crystal  symmetry  system  measured  method  result
TaNb$_{2}$WO$_{8}$  No. 35  -  -  PBEsol  formation energy -2.45 eV per atom
Ta4NbC5  R-3m  B substituting for C (site 2 of 3), 6.67% B  -  r²SCAN  density of states within about 0.4 eV of the Fermi level 0.311 states/eV per atom
anatase titanium dioxide (110) surface  No. 141  6.7 Å film  TiO2 (anatase, I41/amd): electron affinity 4.1 eV (conduction band minimum relative to vacuum)  PBE+U  electron affinity 3.62 eV
beta-silicon nitride (0001) surface  No. 176  5.9 Å film  Si3N4 (amorphous): electron affinity 2.1 eV  PW91  electron affinity 3.98 eV